| Formula | Case | Functional | Remark | Result |
|---|---|---|---|---|
| Q³ α-cristobalite SiO2(101) surface (4.9 SiOH nm⁻²) | band of the Si-O stretch of OH bonded to Si (mixed with the motion of the slab's own bonds; 3 modes per cell) at the reacting site after the step Al-O-H* + HfCl4 → Al-O-HfCl3* + HCl (earlier: AlMe3 monomer binds at O-H and loses Me as CH4, then H2O replaces the grafted group's Me with OH, releasing CH4 (twice)), supercell cross-section 1.6 nm² | r2SCAN+rVV10 | such values missed their lab check in r2SCAN+rVV10; the product may have lower forms | harmonic wavenumber of the lowest mode in the band 961 1/cm; highest harmonic normal-mode frequency within the band 985 1/cm; harmonic wavenumber for polarization perpendicular to the surface 975 1/cm; IR frequency in the harmonic approximation, with the E-field along the surface 966 1/cm |
| clean Ru(0001) | band of the bend of CH bonded to two C and Co (mixed with the C-C stretch of CH bonded to two C and Co; the 3rd highest in wavenumber of 6 such; 2 modes per cell) at the reacting site after the step CoCp(CO)2 → Co(C5H5)(CO)* + CO*, supercell cross-section 1.0 nm² | r2SCAN+rVV10 | such values missed their lab check in r2SCAN+rVV10; the product may have lower forms | harmonic wavenumber of the lowest mode in the band 1063 1/cm; highest harmonic normal-mode frequency within the band 1070 1/cm |